DFT results

We ran hybrid DFT (HSE06) on a random alloy of V1.25Nb0.75O5 (C2/c) and found that its gap from the valence-band maximum to the conduction-band edge at zone-boundary k = (1, 0, 0) is 3.00 eV, its energy gap E_g from the VBM to the CB valley at k ≈ (0.75, 0, −0.37) is 3.03 eV, its gap from the valence-band maximum to the conduction-band edge at zone-boundary k = (0.5, 0.5, 0) is 3.33 eV, its energy gap E_g from the VBM to the CB valley at k ≈ (0, 0.55, 0) is 3.35 eV and its energy gap E_g from the VBM to the CB valley at k ≈ (0.1, 0.45, 0.04) is 3.36 eV. When the Va_{Se} defect in YSbSe3 (P2_1/m) (at (0.42, 0.25, 0.34) on a 2e lattice site) is calculated with DD-RSH-CAM (remark: further charges may be stable), the charge-state transition level (2+/0) referenced to the VBM is 0.88 eV, the charge-state transition level (2+/0) under the CBM is 0.58 eV, the charge-state transition level (0/-) referenced to the VBM is 1.16 eV and the charge-state transition level (0/-) under the CBM is 0.29 eV.